Simulation summary

Within r²SCAN, the Sb 3d core level of rhombohedral Sb2Te3 (reference: antimony, in space group 166) is found to have a core-electron binding energy (CEBE) measured from the VB top of 528.78 eV, a BE shift of 0.58 eV, an initial-state shift of 0.33 eV and a BE shift due to core-hole screening of 0.24 eV.
BaAl2Si2O8 (C2/c) (for T = 300 K) was studied in r²SCAN, where its phonon thermal conductivity in the a direction inside one 100 nm grain equals 1.9 W m-1 K-1, its single-grain lattice thermal conductivity κl (b axis, 100 nm grain) equals 1.5 W m-1 K-1 and its c-axis lattice thermal conductivity of a single 100 nm grain equals 1.7 W m-1 K-1.
Within HSE06, holes in NaCl-type PrN is found to have a (S²σ/τ)_max at room temperature of 37 ×10¹⁰ W/(m K² s), a (S²σ/τ)_max at T = 600 K of 120 ×10¹⁰ W/(m K² s) and a (S²σ/τ)_max at T = 900 K of 210 ×10¹⁰ W/(m K² s).
Within r²SCAN and r²SCAN+rVV10, SbF5 (C2/c) is found to have a high-frequency dielectric constant ε∞ of 2.18, an ionic part of the relative permittivity of 3.29, an index of refraction of 1.48, a n_max − n_min of 0.039, a reflectivity below the band gap of 0.037 and an electronic polarizability αe of 5.41 Å³ per formula unit.